DFT results

Q: What does SevenNet-0 (machine-learned potential) give for a neutral O interstitial in rock-salt KCl [Fm-3m] (32-atom cell, Cl-rich)?
A: The E_form is 1.2 eV.